Simulation summary

| compound | symmetry | theory | surface energy [J/m²] |
|---|---|---|---|
| (310)-oriented Lu5Ag2Sb surface | I4/mcm, no. 140 | r2SCAN+rVV10 | 1.37 |
| (01-12)-oriented ScNbFeAl3 surface | R-3m, no. 166 | DFT (r2SCAN) | 1.81 |